With DFT-PBE, we obtain for InAl2GaO6 (R3) a shear modulus (VRH average) of 100.9 GPa, a polycrystalline Young's modulus (Hill) of 257.5 GPa, an elastic constant C11 of 370.2 GPa, an elastic constant C12 of 151.7 GPa, an elastic constant C13 of 97.23 GPa and an elastic constant C33 of 308.3 GPa.
Calculations on the monoclinic HfZrS4 (010) surface (P2_1/m, No. 11) (film 5.6 angstroms in thickness) with DFT-PBEsol yield a computed minimum direct energy gap of 0.717 eV.
With HSE06@PBE, we obtain for an ultrathin sheet of Ga2SeS (remark: doubtful) a VBM depth below vacuum of 6.40 eV.
Calculations on the B27 TiSi (100) surface (film 12.9 angstroms in thickness) with DFT (r2SCAN) yield a mean distance to the closest neighbouring atom of 2.458 Å, a film thickness (nucleus to nucleus) of 11.38 Å and a closest atom–atom distance of 2.365 Å.
Calculations on the (010) surface of TaNb3Ru4 (Cmmm) (17.8 Å film) with DFT (r2SCAN) yield an average DOS within approximately ±0.2 eV of the Fermi level of 0.773 states/eV per atom.
With DFT (r2SCAN), we obtain for rhombohedral MgCdTi2O6 (R3, No. 146) a computed band-gap energy of 3.41 eV.
Calculations on a neutral W vacancy in NbWSSe3 (P3m1) (24-atom cell) with r²SCAN+rVV10 yield an average DOS within approximately ±0.4 eV of the Fermi level of 0.654 states/eV per atom.
Calculations on a neutral silicon monovacancy (V_Si) (next to 4 Ni) in orthorhombic CoNi3Si8 (Pmmm, No. 47) (24-atom supercell) with PW91 yield an average DOS within approximately ±0.4 eV of the Fermi level of 0.286 states/eV per atom.
Calculations on In2Ga2AsPSb2 (Cm) with vdW-DF (remark: doubtful: it includes the strain energy of another functional's geometry) yield an enthalpy of formation of -0.11 eV per atom.
With DFT-PBE, we obtain for a copper dopant on a nickel site (Cu_Ni) (12-fold site) in rhombohedral Ti3Ni4 (R-3, No. 148) (1 of 16 replaced) a substitution energy E_sub of 0.65 eV.
With DFT (LDA), we obtain for the (111) surface of Ni3Si (Pm-3m) (8.1 Å film) an average DOS within approximately ±0.2 eV of the Fermi level of 1.028 states/eV per atom.
With DFT (r2SCAN), we obtain for Pb2SSe (P4mm) an enthalpy of formation of -0.68 eV per atom.
Calculations on the phenacite-type Ge3N4 (0001) surface (film 7.8 angstroms in thickness) with DFT-PBEsol yield an EA of 5.28 eV.
Calculations on a neutral oxygen monovacancy (V_O) (site 2 of 2) in orthorhombic SnO2 (Cmmm, No. 65) (24-atom supercell at -2.4% equibiaxial strain parallel to (110), O-rich growth conditions) with DFT (LDA) (remark: doubtful: it includes the strain energy of another functional's geometry) yield a formation energy of 4.70 eV.
Calculations on an iron dopant on a zinc site (Fe_Zn) in trigonal CdZnO2 (P3m1, No. 156) (ε_biaxial = -0.75%, strain plane (0001) in the ordered-cell basis, doping level 1/9) with DFT-PBEsol (remark: doubtful: the moment doesn't fit the electron count, so bands are partly filled on this k-mesh) yield a total magnetization of the cell of 4.667 Bohr magnetons and a largest atomic spin magnetic moment of 3.800 Bohr magnetons.
With DFT-PBEsol, we obtain for the (11-20) surface of Sc2O3 (R3m) (8.5 Å film) a VBM depth below vacuum of 5.24 eV.